Crystal & Space group & System & Theory & Remark & Static ε$_r$ & expt. \\
\hline
CdLiRbS$_2$ & I-4m2, tetragonal & - & DFT (PBEsol) & - & 11.0 & - \\
CsGaSe$_2$ & C2/c, monoclinic & at 1 GPa & DFT (r2SCAN) & - & 7.5 & - \\
thortveitite (O$_7$Sc$_2$Si$_2$) & - & +3% biaxial strain in the (100) plane & r²SCAN+D3(BJ)-ATM & - & 10.2 & - \\
orthorhombic InO$_4$V & - & +1.6% uniaxial strain along [100] & DFT (PBEsol) & - & 9.5 & - \\
Na2LaBiTe4 & P2/m & - & DFT (PBEsol) & - & 27.0 & - \\
Cs$_2$F$_6$InLi & P-3m1, trigonal & - & DFT (r2SCAN) & - & 8.3 & - \\
Ag$_3$K$_3$Sb$_2$ & R-3m, rhombohedral & - & DFT (PBEsol) & doubtful & 14.4 & - \\
GeO$_6$Sc$_2$Sn & R3, rhombohedral & - & DFT (PBEsol) & - & 39.4 & - \\
Ca$_2$O$_4$Sn & Pbam, orthorhombic & at 6 GPa & DFT (r2SCAN) & - & 10.6 & - \\
GaAlIn2N4 & Pc & - & DFT (PBEsol) & doubtful & 11.6 & - \\
AsO$_4$Sc & I4$_1$/a, tetragonal & - & DFT (PBEsol) & - & 16.3 & - \\
MgTiIrGa & F-43m & - & DFT (PBEsol) & doubtful & 36.9 & - \\
ordered Ba$_{0.5}$Sr$_{0.5}$O$_2$ & Cmmm, orthorhombic & -0.5% biaxial strain in the (100) plane & DFT (PBEsol) & doubtful: two programs disagree under PBEsol & 20.8 & - \\
ZnO & I4/m & - & DFT (PBEsol) & doubtful & 8.0 & ZnO (wurtzite, P63mc): static permittivity 8.5 (averaged) \\
AlH$_3$Rb$_3$Sb$_3$Sc$_2$ & R3, rhombohedral & - & DFT (PBEsol) & - & 10.6 & - \\
K2CdGeS4 & C2 & - & r²SCAN+D3(BJ) & - & 9.7 & - \\
Al$_3$InO$_8$Zn$_2$ & R-3m, rhombohedral & - & DFT (r2SCAN) & - & 9.7 & - \\
CdCsCuS$_2$ & Cmme, orthorhombic & - & DFT (PBEsol) & - & 12.0 & - \\
Ga$_2$InN$_5$Sc$_2$ & C2/m, monoclinic & - & DFT (PBEsol) & - & 73.1 & - \\
Mg3HgS4 & P-43m & +3% biaxial strain in the (110) plane, other dimensions held & DFT (r2SCAN) & - & 9.5 & - \\
BeSeTeZn & Pmc2$_1$, orthorhombic & - & DFT (PBEsol) & - & 9.6 & - \\
Cu2MgSiO4 & C2/m & - & DFT (PBEsol) & - & 9.9 & - \\
Mg$_3$O$_8$V$_2$ & Cmce, orthorhombic & +1.5% biaxial strain in the (100) plane, other dimensions held & DFT (r2SCAN) & - & 9.5 & unstrained Mg3O8V2 (Cmce): static permittivity 9.4 (ceramic, microwave frequency) \\
Cs$_2$F$_6$RbSc & Fm-3m, cubic & - & DFT (r2SCAN) & - & 11.1 & - \\